Calculated properties

Bi1 Sc1 Zr2 (space group Cmcm, no. 63) by r²SCAN -> EFG Vzz (Sc) -3.03 ×10²¹ V/m², asymmetry parameter η of the Sc EFG tensor 0.04, Sc quadrupolar coupling constant CQ (absolute value) 16.1 MHz, highest zero-field quadrupole resonance frequency of the Sc nuclei 3.45 MHz, EFG Vzz (Bi) 0.58 ×10²¹ V/m², asymmetry parameter η of the Bi EFG tensor 0.50
As2 Ge1 S1 Y4 (space group P2/m, no. 10) by r²SCAN -> EFG Vzz (Ge) 1.72 ×10²¹ V/m², asymmetry parameter η of the Ge EFG tensor 0.95, Ge quadrupolar coupling constant CQ (absolute value) 8.16 MHz, highest zero-field quadrupole resonance frequency of the Ge nuclei 1.25 MHz, EFG Vzz (S) -1.20 ×10²¹ V/m², asymmetry parameter η of the S EFG tensor 0.64
H1 Na3 Po1 (space group Pm-3m, no. 221) by r²SCAN -> EFG Vzz (Na) -0.55 ×10²¹ V/m², asymmetry parameter η of the Na EFG tensor 0.00, Na quadrupolar coupling constant CQ (absolute value) 1.39 MHz, highest zero-field quadrupole resonance frequency of the Na nuclei 0.693 MHz, EFG Vzz (H) 0.00 ×10²¹ V/m², EFG Vzz (Po) 0.00 ×10²¹ V/m²
Al2 C1 O1 Sc6 (space group Fm-3m, no. 225) by r²SCAN -> EFG Vzz (O) 0.00 ×10²¹ V/m²
C11H9N5O (space group P21) by r²SCAN+rVV10 -> EFG Vzz (O) -13.7 ×10²¹ V/m², asymmetry parameter η of the O EFG tensor 0.42, O quadrupolar coupling constant CQ (absolute value) 8.46 MHz, highest zero-field quadrupole resonance frequency of the O nuclei 2.46 MHz
Na2 Pu1 S1 Se2 (space group C2/m, no. 12) by r²SCAN -> EFG Vzz (Se) -2.47 ×10²¹ V/m², asymmetry parameter η of the Se EFG tensor 0.24, EFG Vzz (S) 1.43 ×10²¹ V/m², asymmetry parameter η of the S EFG tensor 0.67, S quadrupolar coupling constant CQ (absolute value) 2.41 MHz, highest zero-field quadrupole resonance frequency of the S nuclei 1.29 MHz
Cd1 Eu1 Pt1 (space group Pnma, no. 62) by r²SCAN -> EFG Vzz (Eu) 6.28 ×10²¹ V/m², asymmetry parameter η of the Eu EFG tensor 0.27, Eu quadrupolar coupling constant CQ (absolute value) 137 MHz, highest zero-field quadrupole resonance frequency of the Eu nuclei 40.6 MHz, EFG Vzz (Cd) -4.66 ×10²¹ V/m², asymmetry parameter η of the Cd EFG tensor 0.23
Cl4 Ge3 S1 (space group Cc, no. 9) by r²SCAN+rVV10 -> EFG Vzz (S) -11.0 ×10²¹ V/m², asymmetry parameter η of the S EFG tensor 0.33, S quadrupolar coupling constant CQ (absolute value) 18.5 MHz, highest zero-field quadrupole resonance frequency of the S nuclei 9.41 MHz
Ca2 Mg1 Ni4 P3 (space group P-4m2, no. 115) by r²SCAN -> EFG Vzz (Ca) 1.55 ×10²¹ V/m², asymmetry parameter η of the Ca EFG tensor 0.58, Ca quadrupolar coupling constant CQ (absolute value) 1.53 MHz, highest zero-field quadrupole resonance frequency of the Ca nuclei 0.316 MHz, EFG Vzz (Mg) -0.02 ×10²¹ V/m²
ordered Sn0.8Ge0.2S (space group I4, no. 79) by r²SCAN -> EFG Vzz (Sn) 4.90 ×10²¹ V/m², asymmetry parameter η of the Sn EFG tensor 0.75, EFG Vzz (Ge) -5.04 ×10²¹ V/m², asymmetry parameter η of the Ge EFG tensor 0.00, Ge quadrupolar coupling constant CQ (absolute value) 23.9 MHz, highest zero-field quadrupole resonance frequency of the Ge nuclei 3.98 MHz
Au1 Ge1 La1 (space group P-6m2, no. 187) by r²SCAN -> EFG Vzz (La) -3.20 ×10²¹ V/m², asymmetry parameter η of the La EFG tensor 0.00, La quadrupolar coupling constant CQ (absolute value) 15.9 MHz, highest zero-field quadrupole resonance frequency of the La nuclei 3.42 MHz, EFG Vzz (Ge) -5.61 ×10²¹ V/m², asymmetry parameter η of the Ge EFG tensor 0.00
As2 In1 Te3 Y6 (space group C2/m, no. 12) by r²SCAN+rVV10 -> EFG Vzz (In) 10.7 ×10²¹ V/m², asymmetry parameter η of the In EFG tensor 0.18, In quadrupolar coupling constant CQ (absolute value) 200 MHz, highest zero-field quadrupole resonance frequency of the In nuclei 33.3 MHz, EFG Vzz (As) 1.21 ×10²¹ V/m², asymmetry parameter η of the As EFG tensor 0.40
In1 Mn1 Sc1 Te3 (space group Cmcm, no. 63) by r²SCAN+rVV10 -> EFG Vzz (Mn) -1.89 ×10²¹ V/m², asymmetry parameter η of the Mn EFG tensor 0.44, Mn quadrupolar coupling constant CQ (absolute value) 15.0 MHz, highest zero-field quadrupole resonance frequency of the Mn nuclei 4.36 MHz, EFG Vzz (Sc) 1.44 ×10²¹ V/m², asymmetry parameter η of the Sc EFG tensor 0.27
Cs2NaBi (space group Cmcm) by r²SCAN+rVV10 -> EFG Vzz (Cs) -5.23 ×10²¹ V/m², asymmetry parameter η of the Cs EFG tensor 0.86, Cs quadrupolar coupling constant CQ (absolute value) 0.434 MHz, highest zero-field quadrupole resonance frequency of the Cs nuclei 0.086 MHz, EFG Vzz (Na) -3.01 ×10²¹ V/m², asymmetry parameter η of the Na EFG tensor 0.03
C32H30CoN2O10 (space group P-1) by r²SCAN+rVV10 -> EFG Vzz (N) -7.00 ×10²¹ V/m², asymmetry parameter η of the N EFG tensor 0.20, N quadrupolar coupling constant CQ (absolute value) 3.46 MHz, highest zero-field quadrupole resonance frequency of the N nuclei 2.77 MHz, EFG Vzz (Co) 11.2 ×10²¹ V/m², asymmetry parameter η of the Co EFG tensor 0.56
Cl6 Cr1 Li1 Rb2 (space group P-3m1, no. 164) by r²SCAN+U+rVV10 -> EFG Vzz (Rb) 2.03 ×10²¹ V/m², asymmetry parameter η of the Rb EFG tensor 0.00, Rb quadrupolar coupling constant CQ (absolute value) 6.55 MHz, highest zero-field quadrupole resonance frequency of the Rb nuclei 3.27 MHz, EFG Vzz (Li) 0.044 ×10²¹ V/m², asymmetry parameter η of the Li EFG tensor 0.00
Fe1 Pt1 (space group I4_1/amd, no. 141) by r²SCAN -> EFG Vzz (Fe) -1.25 ×10²¹ V/m², asymmetry parameter η of the Fe EFG tensor 0.00
Cu1 Ni1 Sc2 (space group P4/mmm, no. 123) by r²SCAN -> EFG Vzz (Sc) -0.06 ×10²¹ V/m², asymmetry parameter η of the Sc EFG tensor 0.00, Sc quadrupolar coupling constant CQ (absolute value) 0.304 MHz, highest zero-field quadrupole resonance frequency of the Sc nuclei 0.065 MHz, EFG Vzz (Ni) 0.12 ×10²¹ V/m², asymmetry parameter η of the Ni EFG tensor 0.00
C22H46N6S2 (space group P-1) by r²SCAN+rVV10 -> EFG Vzz (S) 21.5 ×10²¹ V/m², asymmetry parameter η of the S EFG tensor 0.53, S quadrupolar coupling constant CQ (absolute value) 36.1 MHz, highest zero-field quadrupole resonance frequency of the S nuclei 18.9 MHz
Cs2 I6 Ir1 K1 (space group Fm-3m, no. 225) by r²SCAN+rVV10 -> EFG Vzz (Cs) 0.00 ×10²¹ V/m², EFG Vzz (K) 0.00 ×10²¹ V/m², EFG Vzz (Ir) 0.00 ×10²¹ V/m², EFG Vzz (I) 58.7 ×10²¹ V/m², asymmetry parameter η of the I EFG tensor 0.00, I quadrupolar coupling constant CQ (absolute value) 977 MHz
Pb1 S2 Sn1 (space group Pmc2_1, no. 26) by r²SCAN+rVV10 -> EFG Vzz (Pb) -11.9 ×10²¹ V/m², asymmetry parameter η of the Pb EFG tensor 0.69, EFG Vzz (Sn) -16.0 ×10²¹ V/m², asymmetry parameter η of the Sn EFG tensor 0.18
Ba3 O9 Sr1 Te2 (space group P-3m1, no. 164) by r²SCAN -> EFG Vzz (Sr) -0.67 ×10²¹ V/m², asymmetry parameter η of the Sr EFG tensor 0.00, Sr quadrupolar coupling constant CQ (absolute value) 4.93 MHz, highest zero-field quadrupole resonance frequency of the Sr nuclei 0.821 MHz, EFG Vzz (Te) -16.5 ×10²¹ V/m², asymmetry parameter η of the Te EFG tensor 0.00
Cu4 In1 Zn8 (space group I4/mmm, no. 139) by r²SCAN -> EFG Vzz (Cu) 3.46 ×10²¹ V/m², asymmetry parameter η of the Cu EFG tensor 0.91, Cu quadrupolar coupling constant CQ (absolute value) 18.4 MHz, highest zero-field quadrupole resonance frequency of the Cu nuclei 10.4 MHz, EFG Vzz (In) 0.80 ×10²¹ V/m², asymmetry parameter η of the In EFG tensor 0.00
C6H7NO3S (space group P2_1/c, no. 14) by r²SCAN+rVV10 -> EFG Vzz (N) 2.68 ×10²¹ V/m², asymmetry parameter η of the N EFG tensor 0.29, N quadrupolar coupling constant CQ (absolute value) 1.32 MHz, highest zero-field quadrupole resonance frequency of the N nuclei 1.09 MHz, EFG Vzz (S) -0.96 ×10²¹ V/m², asymmetry parameter η of the S EFG tensor 0.92
K2TlAgCl6 (space group P21/c) by r²SCAN+rVV10 -> EFG Vzz (Ag) 1.17 ×10²¹ V/m², asymmetry parameter η of the Ag EFG tensor 0.44
Ag1 Ca2 (space group C2/m, no. 12) by r²SCAN -> EFG Vzz (Ag) 4.27 ×10²¹ V/m², asymmetry parameter η of the Ag EFG tensor 0.52
Dy2 O7 Sn2 (space group Fd-3m, no. 227) by r²SCAN -> EFG Vzz (Sn) 9.77 ×10²¹ V/m², asymmetry parameter η of the Sn EFG tensor 0.00
Ba5 Ca2 Nb3 O15 (space group I4/m, no. 87) by r²SCAN -> EFG Vzz (Ca) 1.23 ×10²¹ V/m², asymmetry parameter η of the Ca EFG tensor 0.26, Ca quadrupolar coupling constant CQ (absolute value) 1.21 MHz, highest zero-field quadrupole resonance frequency of the Ca nuclei 0.258 MHz
C10H32CoN6O16S2 (space group P-1, no. 2) by r²SCAN+U+rVV10 -> EFG Vzz (Co) 10.3 ×10²¹ V/m², asymmetry parameter η of the Co EFG tensor 0.56, Co quadrupolar coupling constant CQ (absolute value) 105 MHz, highest zero-field quadrupole resonance frequency of the Co nuclei 21.7 MHz, EFG Vzz (S) -0.46 ×10²¹ V/m², asymmetry parameter η of the S EFG tensor 0.43
C9H18Cl2N6OS (space group P-1) by r²SCAN+rVV10 -> EFG Vzz (O) -14.2 ×10²¹ V/m², asymmetry parameter η of the O EFG tensor 0.71, O quadrupolar coupling constant CQ (absolute value) 8.82 MHz, highest zero-field quadrupole resonance frequency of the O nuclei 2.45 MHz, EFG Vzz (S) 20.0 ×10²¹ V/m², asymmetry parameter η of the S EFG tensor 0.98
Ba1 Mg2 (space group Fd-3m, no. 227) by r²SCAN -> EFG Vzz (Ba) 0.00 ×10²¹ V/m², EFG Vzz (Mg) 0.13 ×10²¹ V/m², asymmetry parameter η of the Mg EFG tensor 0.00, Mg quadrupolar coupling constant CQ (absolute value) 0.627 MHz, highest zero-field quadrupole resonance frequency of the Mg nuclei 0.188 MHz
Y8InS4 (space group I4/m) by r²SCAN+rVV10 -> EFG Vzz (In) 2.66 ×10²¹ V/m², asymmetry parameter η of the In EFG tensor 0.00, In quadrupolar coupling constant CQ (absolute value) 49.6 MHz, highest zero-field quadrupole resonance frequency of the In nuclei 8.26 MHz, EFG Vzz (S) 0.78 ×10²¹ V/m², asymmetry parameter η of the S EFG tensor 0.00